{"compound": "amorphous In-Ga-Zn oxide (In:Ga:Zn = 1:3:2)", "system": "Zn atom (bonded to 4 O at 1.93 to 1.94 Å), defect-free, quenched sample 5", "method": "LAK on r²SCAN geometries", "remark": "such values missed their lab check; a learned potential made the glass", "C_Q(⁶⁷Zn) [MHz]": 12.0}
{"compound": "gas-phase reaction Ge(triaz)2 → Ge(triaz) + triaz", "system": "triaz: 1,3-diisopropyltriazenido", "method": "ωB97M-V//PBE0-D3(BJ)", "remark": "not checked against measurements", "BDE at 298 K [kJ mol⁻¹]": 287.1, "Gibbs energy change on reaction at 298 K and 1 bar [kJ mol⁻¹]": 219, "Gibbs energy change on reaction at 500 K and 1 bar [kJ mol⁻¹]": 171, "Gibbs energy change on reaction at 700 K and 1 bar [kJ mol⁻¹]": 123}
{"compound": "clean TiN(100)", "system": "full inhibitor layer of trimethoxy(phenyl)silane (bound by SiPh(OMe)3 → SiC8H11O2* + CH3O*), surface cell area 1.78 nm², 1.1 molecules nm⁻²", "method": "optB88-vdW//r²SCAN+rVV10", "remark": "r2SCAN+rVV10 missed its lab check on layers' densities and losses; the full layer's count is a toss-up", "mean energy of reaction per molecule [eV]": -2.08, "reaction energy for reinstating the most weakly bound molecule in the layer [eV]": -2.25}
{"compound": "asymmetric 105° (3 1̄ 4̄)/(1̄ 5̄ 4) GB in C54-phase TiSi₂", "system": "axes chosen with a < b < c", "method": "DFT (PBEsol)", "remark": "not checked against measurements", "grain boundary formation energy [J/m²]": 1.55}
{"compound": "the aqueous cleavage of the Ge-Ge bond of Ge(GeH3)(SiH3)(OH)-GeH3 (a cluster model of SiGe) by HF", "system": "3 further explicit waters, etchant at 1 mol/L, an alternative to the lowest path found, direct path with no adduct", "method": "ωB97M-V/C-PCM//B3LYP-D4", "remark": "this method missed its lab check; rough, as a constrained structure stands in for a saddle; ωB97M-V's barriers for Ge and SiGe are far above those from measured etch rates", "maximum Gibbs energy rise from the reactants or any minimum to a later transition state at 25 °C [kJ mol⁻¹]": 150.9}
{"compound": "free-standing (110) film of 11 cation layers cut from zinc blende (F-43m) GaN", "system": "indices based on a 4.5 × 4.5 × 4.5 Å unit cell, bare surfaces", "method": "r²SCAN+rVV10", "remark": "not checked against measurements; the k-mesh can miss a band edge", "average ionization potential of the two surfaces [eV]": 5.98, "E_vac − E_CBM averaged over both faces [eV]": 4.08, "calculated energy band gap (counting any surface states) [eV]": 1.90}
{"compound": "clean surface of InGaZnO₄ in the amorphous phase", "system": "N atom (bonded to 2 C and Zr, and to Ga of the surface) of intact adsorbed ZrCp(NMe2)3, surface coverage 0.86 nm⁻²", "method": "r²SCAN ΔSCF on r²SCAN+rVV10 geometries", "remark": "its lab check passed, but had no case like this; one small patch, and a learned potential made the glass; at best metastable, as a reacted form is lower", "N 1s binding energy (referenced to the vacuum level of the adsorbate-free surface, calibrated to one measured line) [eV]": 404.04}
{"compound": "W2C", "space_group": "P-31m", "system": "Mo on W's site", "method": "PBEsol on r²SCAN geometries", "remark": "not checked against measurements", "defect formation energy of dissolved Mo, chemical potentials fixed by bulk Mo and bulk W [eV]": -0.20}